According to rev-vdW-DF2, the decomposition of chemisorbed or physisorbed AlHCl2 to surface-bound AlHCl and Cl on Al/Ru-terminated RuAl(110) (remark: this method puts whole depositions too far uphill) has a ΔEr (each adsorbed species calculated separately) of -0.18 eV.